At the transition-state theory on PBEsol with r2SCAN+rVV10's prefactor level, one adsorbed Ga atom on an Au(100) substrate (remark: the same calculation in r2SCAN+rVV10 missed its lab check on barriers) shows a rate constant k<sub>hop</sub>(25 °C) per path, easiest direction of 75 s⁻¹, a rate constant k<sub>hop</sub>(100 °C) per path, easiest direction of 11000 s⁻¹, a rate constant k<sub>hop</sub>(250 °C) per path, easiest direction of 3.2e+06 s⁻¹ and a rate constant k<sub>hop</sub>(400 °C) per path, easiest direction of 7.3e+07 s⁻¹.
At the transition-state theory on r2SCAN+rVV10 with RPBE's prefactor level, a single Sb adatom on Ni(111) (remark: this method missed its lab check on barriers; only a scale, as the barrier is under 3 kT) shows a rate constant k<sub>hop</sub>(100 °C) per path, easiest direction of 9.5e+10 s⁻¹, a rate constant k<sub>hop</sub>(250 °C) per path, easiest direction of 2.1e+11 s⁻¹ and a rate constant k<sub>hop</sub>(400 °C) per path, easiest direction of 3.3e+11 s⁻¹.
According to transition-state theory on r2SCAN+rVV10, a single Zr adatom on bare AlN(10-10) (remark: this method missed its lab check on barriers; the program warned about an electronic state; assumes that the spin changes freely along the path) has a rate constant k<sub>hop</sub>(25 °C) per path, easiest direction of 0.0017 s⁻¹, a rate constant k<sub>hop</sub>(100 °C) per path, easiest direction of 2.4 s⁻¹, a rate constant k<sub>hop</sub>(250 °C) per path, easiest direction of 9400 s⁻¹ and a rate constant k<sub>hop</sub>(400 °C) per path, easiest direction of 930000 s⁻¹.
At the transition-state theory on rev-vdW-DF2 with r2SCAN+rVV10's prefactor level, a single chromium adatom on the chlorine-terminated (111) surface of silicon (one chlorine atom per top-layer atom) (remark: the same calculation in r2SCAN+rVV10 missed its lab check on barriers; the adatom is metastable, as it's lower once it enters or rearranges the surface) shows a rate constant k<sub>hop</sub>(25 °C) per path, easiest direction of 5.8e+10 s⁻¹ and a rate constant k<sub>hop</sub>(100 °C) per path, easiest direction of 1.4e+11 s⁻¹.
According to transition-state theory on rev-vdW-DF2, a single Mg atom adsorbed on clean GaN(10-10) (remark: the same calculation in r2SCAN+rVV10 missed its lab check on barriers; the adatom is metastable, as it's lower once it enters or rearranges the surface; the prefactor is assumed, and may be tenfold off) has a rate constant k<sub>hop</sub>(25 °C) per path, easiest direction of 7.2e+08 s⁻¹, a rate constant k<sub>hop</sub>(100 °C) per path, easiest direction of 5.5e+09 s⁻¹, a rate constant k<sub>hop</sub>(250 °C) per path, easiest direction of 6.2e+10 s⁻¹ and a rate constant k<sub>hop</sub>(400 °C) per path, easiest direction of 2.5e+11 s⁻¹.
According to transition-state theory on r2SCAN+rVV10, a single Ag adatom on Ir(111) under 3% of biaxial compression (remark: not checked against measurements; only a scale, as the barrier is under 3 kT) has a rate constant k<sub>hop</sub>(100 °C) per path, easiest direction of 6.7e+10 s⁻¹, a rate constant k<sub>hop</sub>(250 °C) per path, easiest direction of 1.6e+11 s⁻¹ and a rate constant k<sub>hop</sub>(400 °C) per path, easiest direction of 2.5e+11 s⁻¹.
At the transition-state theory on PBEsol with r2SCAN+rVV10's prefactor level, Ir single adatom on graphene, 1.5% biaxial stretch (remark: the same calculation in r2SCAN+rVV10 missed its lab check on barriers; only a scale, as the barrier is under 3 kT) shows a rate constant k<sub>hop</sub>(250 °C) per path, easiest direction of 8.4e+10 s⁻¹ and a rate constant k<sub>hop</sub>(400 °C) per path, easiest direction of 1.5e+11 s⁻¹.
At the transition-state theory on r2SCAN+rVV10 level, one adsorbed In atom on an Cu(100) substrate (remark: this method missed its lab check on barriers) shows a rate constant k<sub>hop</sub>(25 °C) per path, easiest direction of 4.7e+07 s⁻¹, a rate constant k<sub>hop</sub>(100 °C) per path, easiest direction of 4e+08 s⁻¹, a rate constant k<sub>hop</sub>(250 °C) per path, easiest direction of 4.7e+09 s⁻¹ and a rate constant k<sub>hop</sub>(400 °C) per path, easiest direction of 1.8e+10 s⁻¹.